Computed values

r2SCAN+SOC run on intermetallic PtCu₂Al₂ (P3m1), (11-20)-oriented surface, 4.1-Å-thick slab (remark: doubtful) finished: mean density of states in a window of roughly ±0.2 eV centred on EF = 0.553 states/eV per atom
SOGGA run on intermetallic CoPd₃Ni₄ (I4/mmm), (100)-oriented surface, 9.2-Å-thick slab finished: mean density of states in a window of roughly ±0.2 eV centred on EF = 1.495 states/eV per atom, spin polarization near EF = -74.01 %, largest local spin magnetic moment μ_spin = 2.037 μB
r2SCAN+D3(BJ) run on La2SnO (P4/nmm), (100) surface, 9.4 Å film finished: mean density of states in a window of roughly ±0.2 eV centred on EF = 0.349 states/eV per atom
HISS run on intermetallic Mg₃Ga (P-6m2), (11-20)-oriented surface, 9.5-Å-thick slab (remark: doubtful) finished: mean density of states in a window of roughly ±0.2 eV centred on EF = 0.348 states/eV per atom
HSE06 run on intermetallic AuCu₂Sn₃ (R-3), (11-20)-oriented surface, 3.6-Å-thick slab finished: mean density of states in a window of roughly ±0.2 eV centred on EF = 0.497 states/eV per atom
PBEsol run on intermetallic Mg₂Ga (P-62m) finished: mean density of states in a window of roughly ±0.2 eV centred on EF = 0.331 states/eV per atom
r2SCAN+rVV10+SOC run on intermetallic Pd₂AgCu₃ (P4/mmm), (101)-oriented surface, 11.4-Å-thick slab finished: mean density of states in a window of roughly ±0.2 eV centred on EF = 0.275 states/eV per atom
r2SCAN+rVV10 run on Ge₃Si₃Ta₂Ti (C2) finished: mean density of states in a window of roughly ±0.2 eV centred on EF = 0.240 states/eV per atom
LDA run on intermetallic Fe₄Al₃ (I4/mmm), (001)-oriented surface, 9.8-Å-thick slab finished: mean density of states in a window of roughly ±0.2 eV centred on EF = 0.565 states/eV per atom, largest local spin magnetic moment μ_spin = 2.358 μB
r2SCAN+D3(BJ)-ATM run on intermetallic Nb₄Ru₅Zn (P4/mmm) finished: mean density of states in a window of roughly ±0.2 eV centred on EF = 0.940 states/eV per atom
r2SCAN run on intermetallic Ti₅Mn₄Cu (P4/mmm), (110)-oriented surface, 6.3-Å-thick slab (remark: doubtful) finished: mean density of states in a window of roughly ±0.2 eV centred on EF = 0.893 states/eV per atom, spin polarization near EF = -31.64 %, largest local spin magnetic moment μ_spin = 3.314 μB
rMS-RPBEl run on AuCu2Zn (I4/mmm) finished: mean density of states in a window of roughly ±0.2 eV centred on EF = 0.285 states/eV per atom, mean magnitude of the group velocity on the Fermi surface = 11.58 10⁵ m/s